DFT results

With LAK with a full core hole on r²SCAN geometries, we obtain for an O atom (neighbours Ga at 1.95 Å (which has 3 O), Ga at 1.96 Å (5 O), In at 2.06 Å (4 O); 2.37 Å from the defect) at an O vacancy (charge 0; the missing O was bonded to 2 In, 1 Ga and 1 Zn; nearest metals Ga at 1.4 Å, In at 2.0 Å, Zn at 2.5 Å, In at 2.7 Å and Zn at 3.2 Å) in glassy InGaZnO4 (spectral broadening 1 eV, measured ZnO peak used as the energy calibration standard) (remark: such values missed their lab check; a learned potential made the glass) an onset of the O K-edge absorption (where the cross-section reaches 0.25 Mb) of 531.45 eV, a centroid of the O K-edge absorption (over 528 to 548 eV) of 538.69 eV, a peak energy of the O K-edge absorption (1st of 3 peaks) of 533.4 eV, a peak energy of the O K-edge absorption (2nd of 3 peaks) of 537.8 eV and a peak energy of the O K-edge absorption (3rd of 3 peaks) of 541.0 eV.